DFT results

Pt-Cu-Ni compound PtCu$_4$Ni$_2$ (space group P-1) by r2SCAN meta-GGA => average distance between Cu and its 12 nearest neighbours 2.553 Å
Pd5Ag2CuAuSn3 (space group Cm) by r2SCAN meta-GGA => average distance between Cu and its 12 nearest neighbours 2.869 Å, average distance between Au and its 12 nearest neighbours 2.934 Å